First-principles data

N2O on Si(100)(2×1) with a single NH2 and a single H on each dimer, the NH2 groups aligned on one side of the row, 0.85 intact molecules per nm² by RPBE-D3//r²SCAN+rVV10 (remark: not checked against measurements; at best metastable, as a reacted form is lower in r2SCAN+rVV10) → adsorbate binding energy Eb (more negative = stronger binding) -0.20 eV
amidinate ligand transfer to the Cu(111) surface (CuO(Me-amd)* → CuO* + Me-amd*), Me-amd: N,N'-dimethylacetamidinate by r²SCAN+rVV10//rev-vdW-DF2 (remark: this method puts whole depositions too far uphill) → ΔE_rxn (species adsorbed separately) 0.81 eV
o-hafnium oxide (#29), V_O center, charge -1, spin 1/2, on the O site with 4 Hf at a mean 2.18 Å, about C1 symmetry, nucleus: O with 3 Hf at 2.04 to 2.13 Å, 4.41 Å from the atom with the most spin by r²SCAN on HSE06 geometries (remark: the electron may be partly the host's own; in a test radical the isotropic part was over 25% off the all-electron value) → isotropic part of the ¹⁷O hyperfine tensor -7.83 MHz, anisotropic ¹⁷O hyperfine coupling constant b (A∥ = a + 2b) -1.95 MHz
β-Si3N4(0001) with 6.0 NH2 and 6.0 NH per nm², Cl atom (in Cl4H5HfN3Ta; bonded to Ta; Cl-Ta 2.40 Å) of the adsorbed product of the step Hf-N-H* + TaCl5 → Hf-N-TaCl4* + HCl (earlier: HfCl4 binds at N-H and loses Cl as HCl, then NH3 replaces the grafted group's Cl with NH2, releasing HCl (three times)), coverage 0.67 per nm² by r²SCAN ΔSCF on r²SCAN+rVV10 geometries (remark: its lab check passed, but had no case like this; the product may have lower forms) → Cl 2p3/2 binding energy (referenced to the vacuum level of the adsorbate-free surface, calibrated to one measured line) 201.25 eV
a-In–Ga–Zn–O with cation ratio In:Ga:Zn = 5:1:3, Ga atom (bonded to 4 O at 1.83 to 1.90 Å), non-defective cell, melt-quench realization 2 by HSE06 on r²SCAN geometries (remark: such values missed their lab check; a learned potential made the glass) → C_Q(⁷¹Ga) 17.1 MHz
bare Mo(110) surface, reaction Mo(NtBu)2(NMe2)2 → Mo(NtBu)2(NMe2)* + NMe2* (Mo(NtBu)2(NMe2)2 = bis(tert-butylimido)bis(dimethylamido)molybdenum) at a full inhibitor layer of trimethoxy(propyl)silane (bound by Si(nPr)(OMe)3 → SiC5H13O2* + CH2O* + ½ H2; 2.0 per nm²), less one molecule per cell,, supercell area of 1.54 nm² by optB88-vdW//r²SCAN+rVV10 (remark: not checked against measurements; the inhibitors move aside, over an unknown barrier) → E(adsorbed products) − E(separated reactants) -1.50 eV
amorphous In-Ga oxide (In:Ga = 1:5), O atom (bonded to 2 In and 2 Ga at 1.94 to 2.41 Å), defect-free, quenched sample 1 by r²SCAN with semicore states (remark: such values missed their lab check; a learned potential made the glass) → ¹⁷O NMR quadrupolar coupling parameter C_Q -1.51 MHz
the gas-phase reaction AlMe2Cl → AlMeCl + Me by ωB97M-V//PBE0-D3(BJ) (remark: not checked against measurements) → bond dissociation energy at 298 K (as an enthalpy) 356.0 kJ mol⁻¹, ΔG_rxn at 298 K and 1 bar 311 kJ mol⁻¹, ΔG_rxn at 500 K and 1 bar 279 kJ mol⁻¹, ΔG_rxn at 700 K and 1 bar 248 kJ mol⁻¹
AlN (aluminum nitride) (#186), ordered alloy with Sc substituting for 1 of 2 Al atoms, wurtzite, charge-neutral AlScN2 cell, space group P3m1, Sc occupying entire (0001) planes, (10-10)[-12-10] shear with all other stress components relaxed by RPBE → true shear stress τ at γ = 1.4% 1.02 GPa, true shear stress τ at γ = 3.5% 2.51 GPa, true shear stress τ at γ = 7% 4.76 GPa, true shear stress τ at γ = 10.5% 6.55 GPa, true shear stress τ at γ = 14% 7.74 GPa, true shear stress τ at γ = 17.5% 8.21 GPa
H2O* dissociation into OH* and H* on the Si-terminated (112) surface of tetragonal MoSi2 with 12.1 preadsorbed O atoms per nm², A = 1.24 nm² by harmonic transition-state theory on RPBE//rev-vdW-DF2 (remark: the surface itself rearranges; the layer has a lower arrangement that the search missed; may include a further rebuilding of the surface) → log10 of the forward rate coefficient in s⁻¹ at 200 °C 5.2, log10 of the forward rate coefficient in s⁻¹ at 300 °C 6.5, log10 of the forward rate coefficient in s⁻¹ at 400 °C 7.4
α-cristobalite SiO2(101) with 4.9 single silanols per nm², N atom (in C12H31AlN3; bonded to 2 C and Al) of reacted Al(NEt2)3 (turned into C12H31AlN3 (with H from the slab, on O)), coverage 0.61 per nm² by r²SCAN+rVV10 (remark: other products may be lower) → smallest bonded N–C distance 1.45 Å, maximum bond distance r_max(N–C) 1.46 Å, N-Al bond distance 1.80 Å, height above the topmost non-hydrogen atom of the adsorbate-free surface 2.3 Å
amorphous gallium zinc oxide with an atomic Ga:Zn ratio of 1:1, Zn atom (bonded to 4 O at 1.95 to 2.08 Å) (the higher in coupling of 2 such), non-defective cell, melt-quench realization 2 by r²SCAN with semicore states (remark: such values missed their lab check; a learned potential made the glass) → ⁶⁷Zn quadrupolar coupling constant C_Q 32.2 MHz
I atom loss from gaseous AlBrI to form AlBr by CCSD(T)//ωB97X-D3(BJ) (remark: not checked against measurements) → bond dissociation energy at 0 K 1.51 eV
MoOCl4/W(110), clean surface, coverage 0.88 per nm², reacted: split into MoCl2 (on W), O (on W) and 2 × Cl (on W), 1 Mo-O and 2 Mo-Cl bonds opened by rev-vdW-DF2 (remark: the same calculation in r2SCAN+rVV10 missed its lab check) → reactive adsorption energy relative to the gas-phase molecule (negative = exothermic) -7.70 eV
bare rutile SnO2(110), surface Sn atom (bonded to 5 O, and to Cl of the adsorbate; 1.3 Å below the adsorbate-free surface's top heavy atom) beside the adsorbed product of the step HfCl4 → HfCl3* + Cl*, coverage 0.78 per nm² by HSE06 ΔSCF on r²SCAN+rVV10 geometries (remark: its lab check passed, but had no case like this; its calibration, in a metal, may not carry over; the product may have lower forms) → Sn 3d5/2 binding energy (referenced to the vacuum level of the adsorbate-free surface, calibrated to one measured line) 493.40 eV
TiP-type zirconium monoarsenide, DFT-r2SCAN optimised crystal structure by PBEsol + Boltzmann transport with a constant relaxation time (remark: the same calculation in r2SCAN missed its lab check on Hall coefficients for a constant mean free path) → ordinary RH at 295 K (H ∥ a, low-field limit, negative if electron-like) -16.0 ×10⁻¹⁰ m³/C, ordinary Hall resistivity per unit field ρH/B at 295 K for weak B along c (negative for electron-like conduction) -8.50 ×10⁻¹⁰ m³/C, directionally averaged low-field Hall coefficient R0 at T = 295 K -13.5 ×10⁻¹⁰ m³/C
InGaZnO4 (IGZO) (#10), nearest-neighbor Hf_In–V_O pair, ordered-cation model, In site coordinated by 6 O at 2.19 Å on average and O site by 3 In and 1 Zn at 2.12 Å on average, total magnetization 1 μB (q = +2) and 0 μB (q = +1), q = +2 in a metastable geometry by DD-r²SCAN (remark: one charge is never the lowest (negative U); the pair isn't bound at some charges) → offset ΔQ of the potential energy curve minima for charge states +2 and +1 6.02 amu^½ Å, maximum atomic displacement between charge states +2 and +1 0.62 Å
6-cation-layer brookite TiO2(001) slab in vacuum, Miller indices referred to a 9.2 × 5.4 × 5.1 Å cell, clean surface by one-shot HSE06 on r²SCAN+rVV10 orbitals and geometries (remark: not checked against measurements; these methods wrongly put other TiO2 phases below rutile) → ΔE vs. bulk rutile (P42/mnm) 202.4 meV per cation, energy of the parent bulk crystal relative to bulk rutile (P42/mnm) -42.7 meV per cation
wurtzite ZnO (P63mc), Ti on Zn's site, charge +2, no free-carrier scattering, 1e20 defects/cm³ by r²SCAN + T-matrix and Boltzmann transport (remark: this method missed its lab check on dopants that give free carriers; the defect's scattering is probably a little low; the longest shear waves are probably too slow) → mode-averaged phonon-defect scattering rate at ν = 0.5 THz 0.037 ns⁻¹, mode-averaged phonon-defect scattering rate at ν = 1 THz 0.34 ns⁻¹
the product complex of the gas-phase ligand exchange TaF5 + SiH2I2 → TaF4I + SiH2FI, singlet by r²SCAN-D4//ωB97X-D3(BJ) (remark: not checked against measurements) → enthalpy change from the free reactants at 298 K -33.9 kJ mol⁻¹
amorphous Al2O3 with 7.2 OH per nm², reaction O-[C4H12NSi]* + HfCl4 → O-HfCl3* + [C4H12NSi]Cl at a full inhibitor layer of bis(dimethylamino)dimethylsilane (bound by SiMe2(NMe2)2 + H* → SiC4H12N* + C2H7N; 1.8 per nm²), 1.11 nm² cell by r²SCAN+rVV10 (remark: an unconfirmed saddle; one patch of a glass that a learned potential made; the slab has a lower form) → partial charge of the reacting O atom at the transition state from Bader analysis -1.62 e, partial charge of the reacting Si atom at the transition state from Bader analysis 2.99 e, partial charge of the reacting Hf atom at the transition state from Bader analysis 2.58 e, partial charge of the reacting Cl atom at the transition state from Bader analysis -0.75 e
the gas-phase dissociation Co(CO)(NO)(OH2) → Co(NO)(OH2) + CO by CCSD(T)//ωB97X-D3(BJ) (remark: not checked against measurements; some of this molecule's thresholds have a large triples correction) → bond dissociation energy at 0 K 1.60 eV
a-In–Ga–Zn–O with cation ratio In:Ga:Zn = 3:1:1, O atom (bonded to 2 In and 2 Zn at 1.90 to 2.38 Å), non-defective cell, melt-quench realization 1 by r²SCAN (remark: such values missed their lab check; a learned potential made the glass) → ¹⁷O NMR quadrupolar coupling parameter C_Q 2.37 MHz, quadrupolar asymmetry 0.51
the reaction CCCHCHCHCC* → CCCHCCHCC* + H* on Ru(10-15) by harmonic transition-state theory on RPBE//rev-vdW-DF2 → log10 of the forward rate coefficient in s⁻¹ at 200 °C -2.3, log10 of the forward rate coefficient in s⁻¹ at 300 °C 0.4, log10 of the forward rate coefficient in s⁻¹ at 400 °C 2.3, log10 of the reverse rate constant in s⁻¹ at 300 °C, per site at unit coverages 1.4
a-In–Ga–Zn–O with cation ratio In:Ga:Zn = 1:1:2, Zn atom (bonded to 4 O at 1.92 to 2.15 Å), non-defective cell, melt-quench realization 5 by r²SCAN with semicore states (remark: such values missed their lab check; a learned potential made the glass) → ⁶⁷Zn quadrupolar coupling constant C_Q -23.0 MHz
gaseous FeF(CO), name: carbonylfluoroiron by ωB97M-V//ωB97X-D3(BJ) (remark: not checked against measurements; spin-contaminated) → vertical electron affinity EA_v 1.09 eV, adiabatic electron affinity 1.26 eV, anion vertical detachment energy 1.50 eV
amorphous indium zinc oxide with an atomic In:Zn ratio of 2:1, O atom (bonded to 3 In and 1 Zn at 1.98 to 2.22 Å), non-defective cell, melt-quench realization 2 by r²SCAN with semicore states (remark: such values missed their lab check; a learned potential made the glass) → ¹⁷O NMR quadrupolar coupling parameter C_Q -1.72 MHz
4H-silicon carbide (#186), W_Si center, 4H, Si(k) site, q = +2, defect concentration 1×10²⁰ cm⁻³, free-carrier scattering neglected, directionally averaged by r²SCAN + T-matrix and Boltzmann transport (remark: this method missed its lab check on dopants that give free carriers) → lattice thermal conductivity κL at 300 K in the mass-only approximation for defect scattering 142 W/m-K
Pca2_1 ZrO2 (001) slab in vacuum (6 cation layers), polar axis [001], 2 × (O → NH) per side per 27 Å², surfaces named by the polarization before relaxation by one-shot HSE06 on r²SCAN+rVV10 orbitals and geometries (remark: not checked against measurements) → energy of the parent bulk crystal relative to the bulk monoclinic (P21/c) phase 62.4 meV per cation
zinc-blende InP (F-43m), Sn on P's site, with the pure elements as reservoirs by r²SCAN+rVV10 with HSE06 band edges (remark: not checked against measurements) → E_form (EF at midgap) 2.07 eV, stable charge state q at midgap EF -1 e
TiAl3 (titanium trialuminide) (#139), Zr_Ti center by r²SCAN (remark: not checked against measurements) → dissolution energy of Zr with elemental bulk Zr and Ti as reference states -0.07 eV
silylation channel of the gas-phase NbBr5 + SiH4 reaction leading to Nb(SiH3)Br4 + HBr by transition-state theory with Eckart tunneling on r²SCAN-D4//ωB97X-D3(BJ) (remark: not checked against measurements) → log10 rate constant (cm3 molecule-1 s-1, 100 °C, high-P limit) -29.2, log10 rate constant (cm3 molecule-1 s-1, 200 °C, high-P limit) -25.7, log10 rate constant (cm3 molecule-1 s-1, 300 °C, high-P limit) -23.5, log10 rate constant (cm3 molecule-1 s-1, 400 °C, high-P limit) -21.9